Computed values

MgZn4Se5 in P3m1 was studied in AMSET without the carriers' screening of phonons (r2SCAN's bands fitted to HSE06's, with spin-orbit coupling), where its fraction of electron scattering due to polar phonons in the pure crystal at 600 K equals 96 %, its best-to-worst-axis S²σ ratio at 600 K from AMSET, at the electron concentration that maximizes the best-axis S²σ equals 3.4, its maximum n-type power factor along the best axis at 600 K (AMSET) equals 3.8 μW/(cm K²), its electrical conductivity at an electron concentration of 10¹⁹ cm⁻³ and 600 K (AMSET) equals 129 S/cm and its electron mobility at n = 10¹⁹ cm⁻³ and 600 K (AMSET) equals 80 cm²/Vs.

Within r2SCAN, Gd2HgO4 in #12 is found to have a phonon mean free path at which the normalized cumulative κL reaches 0.5 (BTE with r2SCAN, T = 300 K) of 63.0 nm and a 4ph scattering rate Γ_4ph normalised by the total rate for heat-carrying modes at room temperature (BTE with r2SCAN force constants) of 6.4 %.